Calculated properties

Compound & Symmetry & Case & Method & Remark & Result \\
\hline
gallium(II) telluride & - & sheet, uniaxial strain ε$_{yy}$ = +3%, y in-plane and ⊥ shortest lattice vector & PET-MAD-S 1.6+D3(BJ) (machine-learned potential) & - & energy relative to the unstrained cell 5.697 meV/atom; uniaxial stress, positive in tension 1.684 N/m \\
ordered Ge$_{0.5}$Si$_{2.5}$N$_4$ & #6 & -1.5% equibiaxial strain in (001) & GGA-PBE & doubtful & energy relative to the unstrained cell 6.920 meV/atom \\
IrNiGeSi & #26 & under uniaxial strain of +3.6% in the [001] direction, other dimensions fixed & GGA-PBEsol & doubtful & energy relative to the unstrained cell 17.71 meV/atom \\
rock-salt LaP & Fm-3m & +2.4% biaxial strain in the (001) plane, other dimensions held & GGA-PBE & - & energy relative to the unstrained cell 17.43 meV/atom; mean in-plane stress, positive in tension 3.929 GPa \\
Li$_3$Co$_2$VO$_6$ & #12 & uniaxial strain ∥ [010]: -1% & SevenNet-l3i5 (machine-learned potential) & - & energy relative to the unstrained cell 0.368 meV/atom; uniaxial stress, positive in tension -1.393 GPa \\
MgCd3Te4 & P3m1 & +2% uniaxial strain along [11-20] & GGA-PBE & - & energy relative to the unstrained cell 1.490 meV/atom; uniaxial stress, positive in tension 0.707 GPa \\
zinc-blende gallium(III) arsenide & #216 & shear strain of +1.5% between the [110] and [001] directions & PBE+D3 & - & energy relative to the unstrained cell 0.887 meV/atom; shear stress 0.781 GPa \\
cadmium indium oxide & #74 & under biaxial strain of +1.5% in the (001) plane, other dimensions fixed & MACE-MPA-0 (machine-learned potential) & - & energy relative to the unstrained cell 5.393 meV/atom; mean in-plane stress, positive in tension 3.849 GPa \\
cristobalite-type boron arsenate & #82 & under biaxial strain of +3% in the (110) plane, other dimensions fixed & LDA & - & energy relative to the unstrained cell 9.338 meV/atom; mean in-plane stress, positive in tension 4.287 GPa \\
Pt$_2$Ru$_3$ & #139 & +0.8% equibiaxial strain in (001) & SevenNet-l3i5 (machine-learned potential) & - & energy relative to the unstrained cell 1.544 meV/atom; mean in-plane stress, positive in tension 2.064 GPa \\
CuPt-ordered GaP$_{0.5}$As$_{0.5}$ & - & uniaxial strain ∥ [0001]: +3% & GFN1-xTB (tight binding) & - & energy relative to the unstrained cell 6.729 meV/atom; uniaxial stress, positive in tension 3.071 GPa \\
Ag$_2$PdP$_2$O$_7$ & #15 & +1% equibiaxial strain in (010) & GGA-PBE & - & energy relative to the unstrained cell 0.570 meV/atom; mean in-plane stress, positive in tension 0.764 GPa \\